Calculations on hcp elemental iron (+1.5% [11-20] uniaxial strain) with r²SCAN (remark: doubtful) yield a DOS within ~0.2 eV of E_F of 1.208 states/eV per atom and a ⟨v_F⟩ of 3.673 10⁵ m/s.